First-principles data

Si(111) slab with H surface coverage of 15.6 atoms per square nanometre, built from the bare (2×2) surface with adatoms and rest atoms, removal of one surface atom as SiH3(g), lateral cell area of 1.53 nm² / HSE06//r2SCAN+rVV10 (remark: not checked against measurements; a rebuilt layer, which a real surface needn't reach; an upper bound) / removal energy of the most easily removed site found, with surface species providing any ligands 2.67 eV